formula & space group & case & functional & remark & smallest-magnitude principal value of the ¹⁷⁷Hf hyperfine tensor [MHz] & principal component of A(¹⁷⁷Hf) with the second-largest magnitude [MHz] & hafnium-177 hyperfine interaction tensor eigenvalue farthest from zero [MHz] \\
\hline
wurtzite AlN & P63mc & Hf on Al's site next to Zr on Al's site, charge +1, spin 1/2, about C1 symmetry, nucleus: Hf with 4 N at 2.03 to 2.08 Å, part of the defect, 3.05 Å from the atom with the most spin & HSE06 & hardly checked against measurements for such a metal; the isotropic part lacks core polarization & 7.47 & 16.3 & 82.0 \\